{"compound": "B-Nb2O5", "space_group": "C2/c", "system": "Si on Nb's site", "method": "r²SCAN", "silicon Bader net charge at a total defect charge of +3 [e]": 3.32, "silicon Bader net charge at a total defect charge of -1 [e]": 3.32}
{"compound": "amorphous SiO₂ presenting 1.4 free OH per nm²", "system": "top Si atom (originally bonded to 4 O) carrying 4 CH3COO (the surface has 4 H on its O atoms), cell area 1.45 nm²", "method": "r2SCAN+rVV10", "remark": "a state may be metastable; another bridge of the slab opens too; one patch of a glass that a learned potential made; the site is in a strained three-membered ring; the surface is metastable, as it has a lower form", "Bader charge q of the silicon atom [e]": 3.34, "summed ligand Bader charge [e]": -3.31, "Δz(Si), outward positive [Å]": 1.84, "d_min(Si–surface) [Å]": 1.67, "number of surface atoms still bonded to the Si atom": 1}